| Compound | Symmetry | Functional | Largest atomic moment [μB] | Magnetisation [T] | Size of the spin polarisation at Fermi level [%] | Lead of parallel spins over the best other order [meV per magnetic atom] |
|---|---|---|---|---|---|---|
| rhombohedral Sc₄Fe₂PdHg | R-3m | r2SCAN | 1.99 | 0.00 | 0.0 | -8 |